Simulation summary

monoclinic Ag3Ga3Al2 [C2/m, monoclinic] | r2SCAN | reflectance trough wavelength 600 nm | reflectivity at the dip 70 %
tetragonal EuMn4Al8 [I4/mmm, tetragonal] | r2SCAN | reflectance trough wavelength 510 nm | reflectivity at the dip 47 %
monoclinic ZrNiZn11 [C2/m, monoclinic] | r2SCAN | reflectance trough wavelength 480 nm | reflectivity at the dip 51 %
Ti4GaC2Se [P-6m2] | r2SCAN | reflectance trough wavelength 420 nm | reflectivity at the dip 39 %
orthorhombic ScWMo2 [Imm2, orthorhombic] | r2SCAN | reflectance trough wavelength 400 nm | reflectivity at the dip 53 %
orthorhombic Y2BiTeO8 [Cmmm, orthorhombic] | r2SCAN | reflectance trough wavelength 420 nm | reflectivity at the dip 10 %
orthorhombic Sr2LaAu3 [Cmmm, orthorhombic] | r2SCAN | reflectance trough wavelength 440 nm | reflectivity at the dip 16 %
hexagonal MgNi2Cu3 [P6/mmm, hexagonal] | r2SCAN | reflectance trough wavelength 560 nm | reflectivity at the dip 50 %
cubic Mg3Rh2Si [Fd-3m, cubic] | r2SCAN | reflectance trough wavelength 520 nm | reflectivity at the dip 50 %
orthorhombic Ti2PdPt [Cmmm, orthorhombic] | r2SCAN | reflectance trough wavelength 400 nm | reflectivity at the dip 45 %
rhombohedral Mg3Pd2Ga2 [R-3m, rhombohedral] | r2SCAN | reflectance trough wavelength 410 nm | reflectivity at the dip 52 %
tetragonal Hf2Rh2Au [P4/mbm, tetragonal] | r2SCAN | reflectance trough wavelength 400 nm | reflectivity at the dip 43 %